Computed values

Q: What does r²SCAN+rVV10 and r²SCAN give for AlCl3 (C2/m)?
A: The strongest infrared line is 321 cm-1, the strongest infrared line's intensity is 426 km/mol, the total infrared intensity is 1192 km/mol and the highest polar longitudinal frequency is 496 cm-1.

Task: estimate the r2SCAN result for SrHfTeO6 (P-31c).
Answer: strongest infrared line 452 cm-1, strongest infrared line's intensity 2171 km/mol, total infrared intensity 6154 km/mol and highest polar longitudinal frequency 714 cm-1